First-principles data

## trigonal Th3C (P-3m1)
DFT (r2SCAN) results
shear modulus: 41 GPa
Young's modulus: 98 GPa

## FeSc3O6 (Amm2)
DFT (r2SCAN) results
magnetic moment: 0.0 μB/atom

## GdBi2O4Cl (P4/mmm)
DFT (r2SCAN) results
formation energy: -2.2 eV/atom

## triclinic CsAuCl3 (P-1)
r²SCAN+rVV10 results
formation energy: -1.3 eV/atom

## triclinic LiCo3O5 (P-1)
hybrid DFT (HSE06) results
band gap by HSE06: 2.37 eV

## monoclinic K4(B3H8)2(B12H12) (C2/m)
DFT (r2SCAN) results
density: 1.17 g/cm³
energy above competing phases: 40 meV/atom
cohesive energy: 3.93 eV/atom

## tetragonal Fe4CoNi2Ir (P4/mmm)
DFT (r2SCAN) results
largest atomic moment: 3.14 μB
magnetisation: 1.97 T
size of the spin polarisation at Fermi level: 62 %
lead of parallel spins over the best other order: 13 meV per magnetic atom

## tetragonal Li3Fe5S8 (I-4)
r²SCAN+rVV10 results
volume: 19 Å³/atom

## tetragonal Cu2S (P43212)
r²SCANh results
calculated least direct gap: 1.73 eV
density: 6.00 g/cm³
energy above competing phases: 9 meV/atom
measured: density 5.93 g/cm³ (tetragonal, quenched high-pressure form, specific gravity); Cu2S (γ): smallest direct gap 1.7 eV (film, 300 K, transmission and reflection)

## Ag2FeCl4 (I-42m)
r²SCAN+U+rVV10 results
density: 3.88 g/cm³
energy above competing phases: 97 meV/atom

## rhombohedral CaMgSn3S8 (R3m)
DFT (r2SCAN) results
volume: 24 Å³/atom

## monoclinic Gd4Sc2O9 (C2/m)
DFT (r2SCAN) results
magnetic moment: 0.0 μB/atom